formula, system, method, remark, decadic logarithm of the reactive sticking coefficient at 300 °C in the absence of blocking by the layer
reaction Ru(C6H6)(chd)* → Ru(cyclo[CCHCHCHCHCH])(chd)* + H* on Ru(0001) precovered with 10.1 H per nm², "1.59 nm² cell, chd: 1,3-cyclohexadiene", harmonic transition-state theory on rev-vdW-DF2, "this method missed its lab check on clean surfaces' barriers; the search may have missed a lower arrangement of the layer; any barrier to entering the layer is left out; may be too fast, as any rise to the separated fragments isn't counted", 0.0